1. CH3CH2C(O)CHCHCCHCH* on Mo(110): rev-vdW-DF2 shortest bond from adsorbate C to surface Mo 2.15 Å, shortest bond from adsorbate H to surface Mo 2.01 Å, shortest bond from adsorbate O to surface Mo 2.14 Å, longest C-C bond length within the adsorbate 1.52 Å, C-H bond length within the adsorbate 1.16 Å, C-O bond length within the adsorbate 1.37 Å
2. Mo/N-terminated β-Mo2N(001) with adsorbed CH2C(CH2)NH2: rev-vdW-DF2 (remark: the program warned about an electronic state) shortest bond from adsorbate C to surface Mo 2.28 Å, shortest bond from adsorbate N to surface Mo 2.21 Å, longest C-C bond length within the adsorbate 1.47 Å, C-N bond length within the adsorbate 1.45 Å